melt-quenched amorphous InGaZnO4 (quench rate 3 K/ps), In atom (with a share of the trapped electrons; neighbours O at 2.09, 2.09 and 2.15 Å; nearest metal Ga at 2.62 Å; 3.93 Å from the defect) at interstitial H (charge -1; as a hydroxyl; nearest metals Ga at 2.2 Å, In at 2.5 Å, Zn at 2.6 Å, Ga at 2.7 Å and Ga at 2.8 Å)
functional: HSE06 ΔSCF on r2SCAN geometries
remark: not checked against measurements; a learned potential made the glass; it may ionize in a larger cell; metals trap two of the electrons, and in HSE06 such forms are almost never as stable as charge +1; includes a lasting rearrangement of the glass; without the cell's charged background, about 0.2 eV higher per unit of positive charge
indium 3d core-level binding energy minus its mean value in the film without defects: -0.78 eV